Calculated properties

## Cs1 Cu2 Sc3 Se6 [C2/m]
r2SCAN results
net magnetic moment: 0.00 μB/atom